Simulation summary

Q: What does DFT-PBEsol give for Ag4SbAs3Se4 (Pm)?
A: The reflectance at 589 nm is 38.69 %, the refractive index at 589 nm is 3.514, the extinction coefficient at 589 nm is 1.596, the refractive index at 193 nm is 1.925 and the extinction coefficient at 193 nm is 1.879.

Task: estimate the DFT-r2SCAN result for WMoSiGe3 (Amm2).
Answer: reflectance at 589 nm 56.06 %, refractive index at 589 nm 6.217, extinction coefficient at 589 nm 2.125, refractive index at 193 nm 2.836 and extinction coefficient at 193 nm 3.784

Q: What does DFT-PBEsol give for Hf<sub>3</sub>ZrW<sub>2</sub>Si<sub>6</sub>C<sub>12</sub> (P31m, No. 157)?
A: The reflectance at 589 nm is 35.54 %, the refractive index at 589 nm is 3.247, the extinction coefficient at 589 nm is 1.454, the refractive index at 193 nm is 2.335 and the extinction coefficient at 193 nm is 2.374.

Q: What does DFT-PBEsol give for Pt<sub>6</sub>GaAl (P4/mmm, No. 123)?
A: The reflectance at 589 nm is 61.24 %, the refractive index at 589 nm is 4.936, the extinction coefficient at 589 nm is 3.962, the refractive index at 193 nm is 1.846 and the extinction coefficient at 193 nm is 1.609.

Task: estimate the G0W0+BSE result for tetragonal perovskite SnTiO<sub>3</sub> (P4mm, No. 99).
Answer: reflectance at 589 nm 17.48 % and refractive index at 589 nm 2.437

Task: estimate the SCAN+rVV10 result for Mg<sub>2</sub>Sc<sub>4</sub>Sn<sub>3</sub>Si (Amm2, No. 38).
Answer: reflectance at 589 nm 52.43 %, refractive index at 589 nm 3.015, extinction coefficient at 589 nm 3.038, refractive index at 193 nm 1.040 and extinction coefficient at 193 nm 2.482